PBEsol ΔSCF on r2SCAN geometries run on quartz (silica) (P3_221, no. 154), defect pair of a C atom occupying an O lattice site and Li at an interstitial site, charge -1, atom: O with 1 Si at 1.55 Å and 1 Li at 1.76 Å, 1.8 Å from the defect (remark: such values missed their lab check) finished: ΔEB(O 1s) relative to the perfect crystal = -3.82 eV